Relaxed structures from a DFT study of the reaction H2* + Cl* → HCl* + H* on Ru/Si-terminated CsCl-type RuSi(110) precovered with 8.2 Cl per nm²

They can include metastable forms and reference structures, such as a clean host or a free molecule. Learned potentials proposed many of the starting structures, and made any amorphous part.

A slab (Cl8Ru32Si32), relaxed in rev-vdW-DF2 with the first 32 atoms held:
72
Lattice="10.1525 0 0 -3.3842 9.5719 0 0 0 22.5" pbc="T T F"
Ru 0.846 1.196 6
Si 3.384 1.196 6
Ru 5.922 1.196 6
Si 8.46 1.196 6
Si 0 3.59 6
Ru 2.538 3.59 6
Si 5.076 3.59 6
Ru 7.614 3.59 6
Ru -0.846 5.982 6
Si 1.692 5.982 6
Ru 4.23 5.982 6
Si 6.768 5.982 6
Si -1.692 8.375 6
Ru 0.846 8.375 6
Si 3.384 8.375 6
Ru 5.922 8.375 6
Si 0 0 8.072
Ru 2.538 0 8.072
Si 5.076 0 8.072
Ru 7.614 0 8.072
Ru -0.846 2.393 8.072
Si 1.692 2.393 8.072
Ru 4.23 2.393 8.072
Si 6.768 2.393 8.072
Si -1.692 4.786 8.072
Ru 0.846 4.786 8.072
Si 3.384 4.786 8.072
Ru 5.922 4.786 8.072
Ru -2.538 7.179 8.072
Si 0 7.179 8.072
Ru 2.538 7.179 8.072
Si 5.076 7.179 8.072
Ru 4.184 5.978 10.034
Ru 5.947 8.396 10.048
Ru 0.871 1.181 10.057
Ru 5.949 1.211 10.08
Si -0.02 3.575 10.129
Ru 2.536 3.578 10.086
Ru 7.606 3.646 10.074
Ru -0.816 6.013 10.058
Ru 0.902 8.386 10.098
Si 3.424 1.204 10.182
Si 8.428 1.163 10.151
Si 5.085 3.63 10.198
Si 1.681 5.967 10.222
Si 6.73 6.025 10.202
Si 3.409 8.317 10.243
Si -1.662 8.379 10.171
Ru 9.26 2.351 12.036
Ru 2.542 0.078 12.121
Ru 4.337 2.429 12.122
Ru 0.729 4.69 12.114
Ru 5.854 4.939 12.119
Ru -2.499 7.235 12.116
Si 1.672 2.338 12.184
Ru 4.272 9.478 12.162
Si 6.744 9.519 12.166
Si 8.376 4.724 12.262
Ru 2.475 7.106 12.255
Si 1.674 9.507 12.303
Si 6.765 2.242 12.393
Si 3.379 4.8 12.405
Si -0.025 7.045 12.411
Si 5.162 7.238 12.935
Cl 0.624 3.123 14.187
Cl 3.949 0.261 14.268
Cl 3.798 3.74 14.35
Cl 7.287 4.431 14.26
Cl -1.178 7.135 14.321
Cl 7.246 1.04 14.376
Cl 2.233 6.952 14.6
Cl 5.466 7.327 15.006
